Calculated properties

1. surface reaction H₂* + O* → OH* + H* on the Mo(321) surface: r2SCAN+rVV10//rev-vdW-DF2 (remark: not checked against measurements) reaction energy E_rxn, non-interacting separate adsorbates -0.37 eV